Simulation summary

HISS gives Cl-doped amorphous Ga-Zn-O (one Cl_O, Ga:Zn = 1:1) (remark: a learned potential made the glass; not checked against measurements) a standard deviation over sites of the Fermi level, counted upwards from the conduction band minimum, at which the ion takes two electrons and parts into a neutral O vacancy and a distant ion (charge +1) of 0.43 eV.